Y4RuCu3, (110) film, about 7 Å thick by EV93 → density of states within about 0.2 eV of the Fermi energy 0.810 states/eV per atom
AuCoIn3 (P3m1), (11-20) slab, 6.7 Å thick film by BEEF-vdW → density of states within about 0.2 eV of the Fermi energy 0.677 states/eV per atom
CoIr2Ru (I4/mmm), (100) slab, 3.7 Å thick film by BLYP → density of states within about 0.2 eV of the Fermi energy 1.864 states/eV per atom, spin polarization near the Fermi level -11.36 %, maximum site-projected spin moment 1.233 μ_B
ZrNi4P2 (P42/mnm), (001) surface, 5.3 Å film by HSE → density of states within about 0.2 eV of the Fermi energy 0.498 states/eV per atom
FeSbZr (P63mc), (11-20) slab, 8.6 Å thick film by GGA-PBEsol (remark: doubtful: the cells may be in different spin or electronic states, so their differences needn't come from the stated change) → density of states within about 0.2 eV of the Fermi energy 0.965 states/eV per atom, spin polarization near the Fermi level 14.16 %
Al2ScSi2 (P-3m1) by HSE12 → density of states within about 0.2 eV of the Fermi energy 0.269 states/eV per atom
Ni6Sc2Si (P-3m1), (0001) slab, 15.9 Å thick film by r²SCAN → density of states within about 0.2 eV of the Fermi energy 0.455 states/eV per atom
Ga2LaSc2 (I4/mmm), (100) slab, 4.4 Å thick film by HSE → density of states within about 0.2 eV of the Fermi energy 0.960 states/eV per atom
Ag3Al2Au8 (Cmmm), (010) slab, 14.9 Å thick film by r²SCAN (remark: doubtful) → density of states within about 0.2 eV of the Fermi energy 0.230 states/eV per atom
Cu3O6Sr2Y, (101)-oriented film, about 11 Å thick, orientation given in the ordered crystal's axes, with gold in place of the outermost copper by HSE → density of states within about 0.2 eV of the Fermi energy 0.096 states/eV per atom, spin polarization near the Fermi level 64.91 %, maximum site-projected spin moment 0.705 μ_B
Y3Cu4Zn2 (C2/m), (010) surface, 8.5 Å film by DFT-LDA → density of states within about 0.2 eV of the Fermi energy 0.702 states/eV per atom
CoGe3La (I4mm), (100) slab, 4.3 Å thick film by HSE → density of states within about 0.2 eV of the Fermi energy 0.643 states/eV per atom
Pt5In, (010) film, about 8 Å thick ({110} on the underlying cubic axes) by HISS → density of states within about 0.2 eV of the Fermi energy 0.587 states/eV per atom
Fe2Pt3V, (110)-oriented film, thickness ≈ 8 Å, indexed as {110} in the underlying tetragonal cell by GGA-PBEsol (remark: doubtful) → density of states within about 0.2 eV of the Fermi energy 1.043 states/eV per atom, spin polarization near the Fermi level -25.98 %, maximum site-projected spin moment 3.082 μ_B
TiCoPtGa, (100) film, about 10 Å thick, with Al for the outermost Ga by BEEF-vdW → density of states within about 0.2 eV of the Fermi energy 0.724 states/eV per atom
RuSi3Th (I4mm), (100) slab, 8.4 Å thick film by r2SCAN+SOC → density of states within about 0.2 eV of the Fermi energy 0.495 states/eV per atom